First-principles data

DFT (PBEsol) predicts that ordered Hf0.25Zr0.75O2 (space group Pmm2) (under biaxial strain of +2% in the (100) plane, other dimensions fixed) has a calculated VBM–CBM gap of 4.05 eV. PW91 gives STi (space group P-6m2) a calculated VBM–CBM gap of 0.00 eV. HSE06@PBE gives α-Li3N (-1% axial strain in the [0001] direction) a calculated VBM–CBM gap of 2.13 eV. Measurements on unstrained Li3N (P6/mmm) find a band gap of 2.2 eV (300 K). r2SCAN meta-GGA predicts that Hg3Cd3STe5 (space group Pmmm) (at 6 GPa) has a calculated VBM–CBM gap of 0.00 eV. DFT (PBEsol) predicts that MoN6Ti2V3 (space group P3m1) (P = 10 GPa) has a calculated VBM–CBM gap of 0.00 eV. optB86b-vdW predicts that a 2D sheet of HfPt3Se8 (in-plane strain: +0.8%, biaxial) has a calculated VBM–CBM gap of 0.68 eV. r2SCAN meta-GGA gives CdF3Rb (space group Pm-3m) (ε_biax = -1.5% in the (110) plane) a calculated VBM–CBM gap of 3.76 eV. r2SCAN meta-GGA predicts that Zr7As4O8 (space group P-1) has a calculated VBM–CBM gap of 0.49 eV. DFT (PBEsol) predicts that CO4Si (space group P21) has a calculated VBM–CBM gap of 6.50 eV. AM05 gives ordered PdNiSi0.5Ge1.5 (space group Pm) a calculated VBM–CBM gap of 0.00 eV. GLLB-SC predicts that CdMgO3Zn (space group P3m1) (uniaxially strained by +1.5% along [1-100], zero transverse strain) has a calculated VBM–CBM gap of 2.46 eV. HSE06@PBE predicts that ordered Ge2.5Si0.5N4 (space group Pm) has a calculated VBM–CBM gap of 3.84 eV.